According to optB88-vdW, calcium iridate (0001) in R-3, no. 148 (film 19.4 angstroms in thickness) (remark: doubtful: it includes the strain energy of another functional's geometry) has a surface energy of 0.92 J/m2.
According to HSE06, CoNb4Ru5 (010) in C2/m, no. 12 (film 8.4 angstroms in thickness) (remark: doubtful: it includes the strain energy of another functional's geometry) has a surface energy of 2.86 J/m2.
At the HISS level, AuBi (010) in Fddd, no. 70 (film 9.1 angstroms in thickness) (remark: doubtful: it includes the strain energy of another functional's geometry) shows a surface energy of 0.52 J/m2.
According to r2SCAN+rVV10, CoO4V (100) in Cmcm, no. 63 (film 8.1 angstroms in thickness) (remark: doubtful) has a surface energy of 2.55 J/m2.
According to PBEsol, Ag2CdSSe3Si (010) in Cm, no. 8 (film 12.2 angstroms in thickness) has a surface energy of 0.40 J/m2.
According to PBEsol, gold (311) in Im-3m, no. 229 (film 3.4 angstroms in thickness) has a surface energy of 1.26 J/m2. When Au (fcc, Fm-3m) is measured, the mean surface energy is 1.4 J/m² (solid surface tension).
According to HSE12, Ag4Cu (101) in I4/m, no. 87 (film 10.0 angstroms in thickness) (remark: doubtful: it includes the strain energy of another functional's geometry) has a surface energy of 1.01 J/m2.
According to HSE06, CoNi2Te2 (010) in Ibam, no. 72 (film 5.2 angstroms in thickness) (remark: doubtful: it includes the strain energy of another functional's geometry) has a surface energy of 0.41 J/m2.
According to HSE06, D019 Co3Pt (0001) (film 6.1 angstroms in thickness) (remark: doubtful: it includes the strain energy of another functional's geometry) has a surface energy of 1.27 J/m2.
According to LDA+SOC, AuZr (110) in P4/mmm, no. 123 (film 10.7 angstroms in thickness) (remark: doubtful: it includes the strain energy of another functional's geometry) has a surface energy of 1.68 J/m2.
At the mBEEF level, PdY3 (100) in Pnma, no. 62 (film 10.4 angstroms in thickness) (remark: doubtful: it includes the strain energy of another functional's geometry) shows a surface energy of 1.11 J/m2.
At the PBEsol level, the (10-10) surface of Mg5In in R32 (6.3 Å film) shows a surface energy of 0.77 J/m2.
At the HSE06 level, C5OTi6 (010) in C2/m, no. 12 (film 9.1 angstroms in thickness) (remark: doubtful: it includes the strain energy of another functional's geometry) shows a surface energy of 4.45 J/m2.
At the HSEsol level, the (10-10) surface of Ni2Cu3Al3 in P-62m (5.6 Å film) (remark: doubtful: it includes the strain energy of another functional's geometry) shows a surface energy of 2.19 J/m2.
According to PBEsol, In3Pd2Sc3 (10-10) in P-62m, no. 189 (film 19.2 angstroms in thickness) has a surface energy of 1.59 J/m2.
At the TM level, Cu2P (111) in Fm-3m, no. 225 (film 6.2 angstroms in thickness) (remark: doubtful: it includes the strain energy of another functional's geometry) shows a surface energy of 1.00 J/m2.
At the r²SCAN level, Al6NiZn2 (10-10) in P-62m, no. 189 (film 11.9 angstroms in thickness) shows a surface energy of 0.95 J/m2.
At the r²SCAN level, Al3La2MgPt2 (010) in Cm, no. 8 (film 6.5 angstroms in thickness) shows a surface energy of 1.35 J/m2.
At the MACE-MPA-0 (machine-learned potential) level, MgS3Zn2 (100) in I-4m2, no. 119 (film 7.7 angstroms in thickness) shows a surface energy of 0.46 J/m2.
At the PET-OMat-S (machine-learned potential) level, the (10-10) surface of Li3LaAs2 in P-3m1 (11.2 Å film) shows a surface energy of 1.00 J/m2.
At the PET-OMat-S (machine-learned potential) level, As2La2Pt (10-10) in P6_3/mmc, no. 194 (film 11.3 angstroms in thickness) shows a surface energy of 1.15 J/m2.
At the r2SCAN+SOC level, S3Ta2 (110) in P2_1/m, no. 11 (film 8.6 angstroms in thickness) (remark: doubtful: it includes the strain energy of another functional's geometry) shows a surface energy of 1.47 J/m2.
At the PBEsol level, the (100) surface of HfFe4Ge6 in I-42m (9.1 Å film) shows a surface energy of 2.10 J/m2.
At the LDA level, the (110) surface of post-perovskite MgGeO3 in Cmcm (5.4 Å film) (remark: doubtful: it includes the strain energy of another functional's geometry) shows a surface energy of 1.45 J/m2.
According to EAM (force field), Co5Pt2 (001) in C2/m, no. 12 (film 11.4 angstroms in thickness) has a surface energy of 2.67 J/m2.
According to r²SCAN, Si4TaW (110) in P4/mmm, no. 123 (film 6.8 angstroms in thickness) has a surface energy of 2.39 J/m2.
At the r2SCAN+SOC level, the (010) surface of Rb2WF4Cl2 in C2/m (6.2 Å film) (remark: doubtful: it includes the strain energy of another functional's geometry) shows a surface energy of 0.32 J/m2.
According to PBEsol, BaNiSn2 (11-20) in R-3m, no. 166 (film 8.7 angstroms in thickness) has a surface energy of 0.77 J/m2.
At the PET-OMAD-S (machine-learned potential) level, CScSnZr (11-20) in P6_3mc, no. 186 (film 6.7 angstroms in thickness) shows a surface energy of 1.78 J/m2.
According to mBEEF, Ir3Ru (110) in P4/mmm, no. 123 (film 3.8 angstroms in thickness) (remark: doubtful: it includes the strain energy of another functional's geometry) has a surface energy of 3.21 J/m2.
At the PET-MAD-S 1.6 (machine-learned potential) level, LuPPt (11-20) in P-6m2, no. 187 (film 10.1 angstroms in thickness) shows a surface energy of 1.62 J/m2.
According to SevenNet-l3i5 (machine-learned potential), the (010) surface of In5AlAs3Sb3 in Amm2 (8.6 Å film) (remark: doubtful: the cells may differ in a second way, such as a distortion that only some of them made, so their differences needn't come from the stated change) has a surface energy of 0.25 J/m2.